When scandium tantalate (ScTaO$_{4}$) (P2$_{1}$/c, No. 14) is calculated with r2SCAN shifted to the HSE06 gap, the refractive index at 589 nm (along b) is 2.12, the refractive index at 589 nm (at 29° from c) is 2.13 and the refractive index at 589 nm (at 52° from a) is 2.26. We ran r2SCAN+rVV10 shifted to the HSE06 gap on BiCs$_{5}$O (Immm, No. 71) and found that its refractive index at 589 nm (along a) is 3.06, its refractive index at 589 nm (along b) is 2.36 and its refractive index at 589 nm (along c) is 3.36. We ran r2SCAN+rVV10 shifted to the HSE06 gap on HfSnCl6 (P-31c) and found that its refractive index at 589 nm (across c) is 2.10 and its refractive index at 589 nm (along c) is 1.94. We ran r2SCAN+U+rVV10 shifted to the HSE06 gap on VTl$_{2}$Br$_{4}$Cl$_{2}$ (C2/m, No. 12) and found that its refractive index at 589 nm (at 44° from a) is 2.74, its refractive index at 589 nm (at 21° from b) is 2.87 and its refractive index at 589 nm (at 42° from c) is 3.26. When potassium tetrachloroborate (KBCl$_{4}$) (P2$_{1}$/m, No. 11) is calculated with r2SCAN+rVV10 shifted to the HSE06 gap, the refractive index at 589 nm (along b) is 1.62, the refractive index at 589 nm (at 35° from c) is 1.62 and the refractive index at 589 nm (at 43° from a) is 1.64. When SrBa$_{2}$BN$_{3}$ (P4/mmm, No. 123) is calculated with r2SCAN shifted to the HSE06 gap, the refractive index at 589 nm (across c) is 2.25 and the refractive index at 589 nm (along c) is 2.86. We ran r2SCAN+rVV10 shifted to the HSE06 gap on HgMgTe$_{2}$ (P-4m2, No. 115) and found that its refractive index at 589 nm (across c) is 3.22 and its refractive index at 589 nm (along c) is 3.19. When Cs2UO2Br4 (P21/c) is calculated with r2SCAN+rVV10 shifted to the HSE06 gap, the refractive index at 589 nm (at 17° from a) is 1.79, the refractive index at 589 nm (along b) is 1.85 and the refractive index at 589 nm (at 31° from c) is 1.85. When Tl2SbCl5 (C2) is calculated with r2SCAN+rVV10 shifted to the HSE06 gap, the refractive index at 589 nm (at 10° from a) is 2.04, the refractive index at 589 nm (along b) is 2.05 and the refractive index at 589 nm (nearly perpendicular to the ab plane) is 2.12. We ran r2SCAN+rVV10 shifted to the HSE06 gap on NbLiRbCl$_{6}$ (P-31c, No. 163) and found that its refractive index at 589 nm (across c) is 1.70 and its refractive index at 589 nm (along c) is 1.75. When Sn$_{2}$SrSe$_{4}$ (Pnma, No. 62) is calculated with r2SCAN+rVV10 shifted to the HSE06 gap, the refractive index at 589 nm (along a) is 2.99, the refractive index at 589 nm (along b) is 2.91 and the refractive index at 589 nm (along c) is 3.32. When C$_{7}$H$_{7}$NO$_{5}$U (P-1, No. 2) is calculated with r2SCAN+rVV10 shifted to the HSE06 gap, the refractive index at 589 nm (at 30° from c) is 1.68, the refractive index at 589 nm (at 35° from b) is 1.85 and the refractive index at 589 nm (at 36° from a) is 1.91. When NiAgRbF$_{6}$ (P312, No. 149) is calculated with r2SCAN+U shifted to the HSE06 gap, the refractive index at 589 nm (across c) is 1.93 and the refractive index at 589 nm (along c) is 1.63. When Rh$_{3}$InSr$_{2}$O$_{8}$ (R3m, No. 160) is calculated with r2SCAN shifted to the HSE06 gap, the refractive index at 589 nm (across c) is 2.38 and the refractive index at 589 nm (along c) is 2.10. We ran r2SCAN shifted to the HSE06 gap + spin-orbit coupling on Rh3InSnS2 (R-3m) and found that its refractive index at 589 nm (across c) is 2.91 and its refractive index at 589 nm (along c) is 3.30. We ran r2SCAN+rVV10 shifted to the HSE06 gap on C$_{15}$H$_{12}$BrN$_{3}$O (P2$_{1}$, No. 4) and found that its refractive index at 589 nm (nearly perpendicular to the bc plane) is 1.76, its refractive index at 589 nm (along b) is 1.94 and its refractive index at 589 nm (at 8° from c) is 1.95.